First-principles data

| Crystal | System | Theory | Average DOS within approximately ±0.2 eV of the Fermi level [states/eV per atom] |
|---|---|---|---|
| PdSi | (001)-oriented film, thickness t ≈ 12 Å | PBEsol | 0.400 |